DFT results

[GGA-PBEsol] ZrNbTi2Ge4 (space group Pmmm), 1 + 1 superlattice: average bond length from Nb to its 12 closest atoms = 2.876 Å
[rev-vdW-DF2] tantalum disulphide (TaS2), two-dimensional structure, bilayer, parallel stacking, S above subsurface S: computed energy band gap = 0.00 eV
[LDA] Pb3CdTe4 (space group C2/m): formation enthalpy = -0.33 eV/atom
[GGA-PBEsol] tetragonal SnTiSrBaO6 (space group P4/mmm), 2/2 superlattice: volume = 13.0 A^3/atom
[PBEsol+D3(BJ)] indium(II) sulfide (InS), two-dimensional structure, parallel bilayer, S-on-S stacking: ionization energy = 6.10 eV
[r²SCAN] hexagonal TiSi2C3 (space group P6_3mc): electron effective mass = 0.77 m₀
[rVV10] orthorhombic ordered PbS0.5Se0.5 (space group Pmn2_1): density ρ = 7.538 g/cm³, ⟨dNN⟩ = 3.020 Å, a-axis lattice constant = 4.340 Å, b = 12.30 Å, c-axis length = 4.338 Å, average bond length from Pb to its 3 closest atoms = 3.046 Å
[LDA] tetragonal Zn2NiGaSb2 (space group P-4m2), 1/1 superlattice: electronic DOS in a window of about ±0.4 eV centered on the Fermi energy = 0.401 states/eV per atom